{"compound": "Pt6InGe", "space_group": "P4/mmm", "method": "HSE06", "theoretical bandgap energy [eV]": 0.00}
{"compound": "ScZr4Cu", "space_group": "P4/mmm", "method": "HSE03", "theoretical bandgap energy [eV]": 0.00}
{"compound": "ZrAgIn", "space_group": "F-43m", "method": "evGW@r2SCAN", "remark": "doubtful: the gap is so narrow that the bands may be crossed or inverted", "theoretical bandgap energy [eV]": 0.09}
{"compound": "Cd2ZnO3", "space_group": "Cc", "system": "at 2.5 GPa", "method": "PBEsol", "theoretical bandgap energy [eV]": 0.00}
{"compound": "D019 Mn3Sn", "method": "LDA", "theoretical bandgap energy [eV]": 0.00, "experiment": "band gap = 0 eV (a metal, no gap)"}
{"compound": "CaCuO2", "space_group": "C2/m", "system": "on the lattice of CaAuO2", "method": "HSE06", "theoretical bandgap energy [eV]": 1.32, "experiment": "unstrained CaCuO2 (P4/mmm): band gap = 1.5 eV"}
{"compound": "Al2CTe", "space_group": "I-42d", "method": "r2SCAN", "theoretical bandgap energy [eV]": 1.07}
{"compound": "Au4MnCu", "space_group": "P2/m", "method": "BEEF-vdW", "theoretical bandgap energy [eV]": 0.00}
{"compound": "CuGaSTe", "space_group": "I212121", "system": "on the lattice of CuAlSTe", "method": "HSE06", "theoretical bandgap energy [eV]": 1.37}
{"compound": "BaCd5", "space_group": "P6/mmm", "system": "on the lattice of BaAg5", "method": "HSE06", "theoretical bandgap energy [eV]": 0.00}
{"compound": "MgCdSe2", "space_group": "P-4m2", "system": "-2.4% biaxial strain in the (001) plane", "method": "HSE06", "theoretical bandgap energy [eV]": 2.46}
{"compound": "MgGeZn2SO3", "space_group": "Pmm2", "method": "DD-r2SCANH", "theoretical bandgap energy [eV]": 4.18}